| formula | space group | case | method | remark | result |
|---|---|---|---|---|---|
| Al_Ga substitutional defect near the Al2O3/GaN(0001) interface | - | interface 1: Ga-polar GaN(0001) against Al2O3, site 3.5 Å into GaN with 4 N neighbours | TASK | one site in one model; shallow levels aren't counted | stable charge from the valence band maximum to the conduction band minimum of GaN 0.00 e |
| Al3Ta | #139 | TiAl3-type (D022) structure, pulled in tension along [001] under a constant hydrostatic pressure of 4 GPa, other stresses allowed to relax, with stress and strain zeroed at the pressurized state | r2SCAN | not checked against measurements; in r2SCAN an instability sets in before the peak | ideal tensile strength (first maximum of the true stress) 37.6 GPa; ε_eng at peak tensile stress 25 % |
| monoclinic HfO2 | P21/c | Ca on Hf's site, charge -1, spin 1/2, about C1 symmetry, nucleus: O with 3 Hf at 2.04 to 2.16 Å, 2.65 Å from the atom with the most spin | DD-PBE0 on HSE06 geometries | this charge is never the stable one | isotropic ¹⁷O hyperfine constant A_iso -12.6 MHz; axial component of the ¹⁷O hyperfine tensor, (A∥ − A_iso)/2 -13.7 MHz; ¹⁷O quadrupole coupling constant -1.44 MHz; atomic spin population (Voronoi partitioning) 0.079 electrons |
| hydroxylated wurtzite ZnO(10-10) with 3.0 on-top OH, 3.0 μ-OH and 3.0 H2O per square nanometre | - | F atom (in F5W; bonded to W; accepting an H bond from O; one of 4 alike) of the adsorbed product of the step O-H* + WF6 → O-WF5* + HF, adsorbate coverage of 0.75 per nm² | HSE06 ΔSCF on r2SCAN+rVV10 geometries | not checked against measurements; the product may have lower forms; less sure, as electrons probably drifted into a level that the hole pulls down | F 1s core-electron binding energy shift (ΔCEBE) relative to F bound to W in an isolated WF6 molecule -2.63 eV |
| amorphous oxide with a metal composition of In:Ga:Zn = 1:2:1 | - | In atom (bonded to 6 O at 2.08 to 2.48 Å), pristine, quenched model 6 | r2SCAN with semicore states | such values missed their lab check, which had only other elements; a learned potential made the glass | ¹¹⁵In NQCC (C_Q) -262 MHz |
| Si0.5Ge0.5(100), with OH on each dimer's Si and H on its Ge, on alternate sides of the row | - | band of the O-H stretch of OH bonded to Si (3 modes per cell) at the reacting site before the step O-H* + HfCl4 → O-HfCl3* + HCl, 1.2 nm² cell | r2SCAN+rVV10 | one random arrangement of the alloy | mean harmonic wavenumber weighted by IR intensity 3800 cm^-1; anharmonic vibrational frequency in the Morse approximation 3611 cm^-1; harmonic frequency with H replaced by D 2767 cm^-1 |
| amorphous InGaZnO4 of low density (5.24 g/cm³) | - | O atom (neighbours Ga at 1.82 Å (which has 4 O), Zn at 1.99 Å (5 O), In at 2.05 Å (6 O)), defect-free, quenched sample 5, 1 eV broadening, energy scale calibrated to ZnO's measured peak | LAK with a full core hole on r2SCAN geometries | such values missed their lab check; a learned potential made the glass | energy of the 5th of 5 peaks in the oxygen K-edge X-ray absorption spectrum 545.4 eV |
| MoP | P-6m2 | (0001) surface, WC-type structure, 15.9 Å slab, cut between atomic planes 1.59 Å apart, with P outermost on one side and Mo on the other, reconstructed in a cell of 6.47 × 6.47 Å at 60°, on the side cut with P outermost, for the Mo atom 1.56 Å below the outermost atom | r2SCAN | - | partial charge from Bader analysis 0.78 e; nearest Mo–P separation 2.431 Å |
| amorphous oxide with a metal composition of In:Ga:Zn = 2:1:3 | - | O atom (neighbours Zn at 1.86 Å (which has 3 O), Zn at 1.97 Å (4 O), Zn at 2.05 Å (3 O), Zn at 2.07 Å (4 O); 2.51 Å from the defect) at an O vacancy holding two H (charge 0; as two H on metals; the missing O was bonded to 2 In and 2 Zn; nearest metals In at 2.2 Å, In at 2.2 Å, Zn at 2.4 Å, Zn at 3.1 Å and Zn at 3.1 Å) | r2SCAN | not checked against measurements; a learned potential made the glass; with the core hole its sign may differ | O 1s XPS binding energy shift (initial-state approximation) referenced to the mean of all O sites in the defect-free film -0.17 eV; initial-state oxygen 1s core-electron binding energy minus that of the same atom without the defect -0.52 eV |
| N on O's site near the interface of SiO2 on Si3N4 | - | 5.2 Å into the amorphous SiO2 from interface 2, at a site bonded to 2 Si | r2SCAN | one site in one model; shallow levels aren't counted | stable charge state at the VBM of amorphous Si3N4 0.00 e; equilibrium defect charge in the n-type limit, E_F = E_C of amorphous Si3N4 -1 e |
| amorphous oxide with a metal composition of In:Ga:Zn = 2:3:1 | - | O atom (bonded to 1 In, 2 Ga and 1 Zn; 3.61 Å from the defect) at interstitial H (charge -1; as a hydroxyl; nearest metals In at 2.3 Å, Ga at 2.5 Å, Ga at 2.6 Å, Ga at 2.7 Å and Zn at 3.0 Å) | r2SCAN | not checked against measurements; a learned potential made the glass; metals trap two of the electrons, and in HSE06 such forms are almost never as stable as charge +1; includes a lasting rearrangement of the glass; without the cell's charged background, about 0.2 eV higher per unit of positive charge; with the core hole its sign may differ | O 1s XPS binding energy shift (initial-state approximation) referenced to the mean of all O sites in the defect-free film -0.72 eV; initial-state oxygen 1s core-electron binding energy minus that of the same atom without the defect -0.10 eV |
| RhCl3 on H/Rh(111) at an H precoverage of 11.9 atoms/nm² | - | cell cross-section 1.01 nm^2 | rev-vdW-DF2 | this method missed its lab check on clean surfaces | adsorbate binding energy (negative = attractive) -3.78 eV |
| surface reaction NbI5(a) → NbI4(a) + I(a) on the Si termination of NbSi2(10-12) in the presence of 13.7 preadsorbed Si atoms per nm² | - | cell cross-section 1.53 nm^2 | r2SCAN+rVV10//rev-vdW-DF2 | the same calculation in rev-vdW-DF2 missed its lab check on clean surfaces' barriers; the layer has a lower arrangement that the search missed; the barrier may be too high, as the path starts above the reactants' lowest state; no saddle was found on the path | highest energy on the proposed pathway, relative to the vapor-phase reactant -2.44 eV; difference in the proposed energy profile's maximum, precovered minus clean surface, with the gas phase as energy zero 1.13 eV |
| WC | P-6m2 | interstitial He, most stable site, He next to 3 W and 6 C | r2SCAN | - | partial charge on helium from Bader analysis -0.09 e; He Bader volume 3.0 Å3 |
| clean anatase TiO2 (101) surface | - | reaction H2O → OH* + H* (dissociative adsorption), slab area 1.16 nm² per cell | transition-state theory on r2SCAN+rVV10 | this method missed its lab check on barriers | base-10 logarithm of the forward reaction rate constant (s⁻¹) from the adsorbed complex at 100 °C 5.3; base-10 logarithm of the forward reaction rate constant (s⁻¹) from the adsorbed complex at 200 °C 6.7; base-10 logarithm of the forward reaction rate constant (s⁻¹) from the adsorbed complex at 300 °C 7.7; base-10 logarithm of the forward reaction rate constant (s⁻¹) from the adsorbed complex at 400 °C 8.3 |
| amorphous indium zinc oxide with an atomic In:Zn ratio of 2:1 | - | Zn atom (bonded to 4 O; 3.52 Å from the defect) at an O vacancy holding two H (charge +2; as one H on metal and a hydroxyl; the missing O was bonded to 1 In and 2 Zn; nearest metals Zn at 1.7 Å, In at 2.1 Å, Zn at 2.5 Å, In at 3.4 Å and In at 3.5 Å) | r2SCAN | such values missed their lab check; a learned potential made the glass; the sign means little, as η is near 1 | ⁶⁷Zn quadrupole coupling constant (C_Q) -16.7 MHz; η (EFG) 1 |
| protolytic ligand substitution of RhCl(PF3)2(g) with CH3CH(CH3)OH(g) that produces Rh(CH3CH(CH3)O)(PF3)2(g) and releases HCl(g) | - | - | collision-limit rate theory on PBE0-D3(BJ)//ωB97X-D3(BJ) | the same calculation in ωB97M-V missed its lab check on rates; no saddle was found, and the real rate may be far lower | upper limit to log₁₀ k at 100 °C (high-pressure limit, k in cm³ molecule⁻¹ s⁻¹) -22.5; upper limit to log₁₀ k at 200 °C (high-pressure limit, k in cm³ molecule⁻¹ s⁻¹) -20.2; upper limit to log₁₀ k at 300 °C (high-pressure limit, k in cm³ molecule⁻¹ s⁻¹) -18.7; upper limit to log₁₀ k at 400 °C (high-pressure limit, k in cm³ molecule⁻¹ s⁻¹) -17.6 |
| Fe/InP(110) (single adatom, bare surface) | - | - | r2SCAN+rVV10 | functionals disagree on its spin | shortest distance to an P atom at the transition state of the lowest-barrier hop 2.39 Å; vertical distance above the clean surface's outermost atom at the saddle of the minimum-barrier hop -0.14 Å; net Bader charge at the saddle point of the lowest-energy hopping path 0.54 e; unsigned Hirshfeld spin moment of the adatom in the transition state for the easiest hop 3.30 μB |
| otherwise H-saturated Si(110) surface | - | band of the Si-H stretch of SiH bonded to Ge and two Si (one mode per cell) beside the reacting site before the step B2H6(g) → BH3* + BH3(g) (at two bonded surface atoms (bare Ge and bare Ge)), supercell cross-section 1.3 nm² | r2SCAN+rVV10 | - | mean length of the bonds involved in the stretch 1.497 Å; longitudinal Cartesian force constant between the bonded atoms 15.6 eV/Å² |
| interstitial O in amorphous In-Ga-Zn oxide (In:Ga:Zn = 4:1:1) | - | mean over sites | HSE06 + transition-state theory with r2SCAN prefactors | a learned potential made the glass; not checked against measurements; it may sooner change its charge at most sites; a lower hop is often missed | lg of the lowest-barrier O-O bond exchange rate to another O pair in s⁻¹, charge 0, at 100 °C -5.5; lg of the lowest-barrier O-O bond exchange rate to another O pair in s⁻¹, charge 0, at 250 °C -0.2; lg of the lowest-barrier O-O bond exchange rate to another O pair in s⁻¹, charge 0, at 400 °C 2.8 |
| quartz (SiO2) | #154 | sulfur-fluorine pair (SO–FO), charge 0, spin 1/2, about C1 symmetry, nucleus: S with 2 Si at 2.07 to 2.11 Å, part of the defect, 2.11 Å from the atom with the most spin | DD-PBE0 on HSE06 geometries | this charge is never the stable one; the isotropic part lacks core polarization | isotropic ³³S hyperfine constant 11.2 MHz; anisotropic ³³S hyperfine parameter b (A∥ = a + 2b) 15.9 MHz |
| tellurantimony (Sb2Te3) | - | cadmium-for-antimony substitution (CdSb) | HSE06 | - | nearest-neighbour Cd–Te distance, charge state -1 2.95 Å; Cd dopant offset from the lattice site at q = -1 0.11 Å |
| cubic diamond (C) | - | chromium substitutional (CrC), charge -1, spin 1/2, about D2d symmetry, nucleus: C with 4 C at 1.52 to 1.54 Å, 5.05 Å from the atom with the most spin, mean of 4 alike | HSE06 | - | A(¹³C) principal value (smallest in magnitude) 1.03 MHz; middle principal component of the carbon-13 HFC tensor (ordered by magnitude) 1.12 MHz; largest-magnitude principal value of the ¹³C hyperfine tensor 1.48 MHz; core contribution to A_iso(¹³C) 0.01 MHz |
| bare m-ZrO2(-111) surface | - | C atom (bonded to 3 H and O) of intact adsorbed SiMe3(OMe), adsorbate coverage of 0.75 per nm² | PBEsol ΔSCF on r2SCAN+rVV10 geometries | its lab check passed, but had no case like this; at best metastable, as a reacted form is lower | C 1s core ionization energy (relative to the vacuum level of the surface with no adsorbate, calibrated using one experimental peak) 291.79 eV |